Calculated properties

Compound; Theory; ΔE vs. initial structure [eV]
SiC: 4H-SiC with 2 C and 1 O added, and 1 Si removed, structure 2cdd54; DFT (r2SCAN); -5.42
Si: silicon with 1 C, 1 P and 1 H added, and 1 Si removed, in charge state +2, structure d30de3; PBEsol; 0.08
SiO2: α-quartz with 1 B, 1 Na and 1 H added, and 1 O removed, in charge state +2, structure d99497; PBEsol; -3.07
HfO2: monoclinic HfO2 with 2 Al added, and 2 Hf and 1 O removed, structure f18804; PBEsol; -0.66
GaN: GaN with 1 In, 2 N and 1 Si added, and 2 Ga removed, in charge state +1, structure d4c79b; DFT (r2SCAN); -2.69
Al2O3: α-Al2O3 with 1 O and 1 H added, in charge state −1, structure 9e628a; PBEsol; -0.16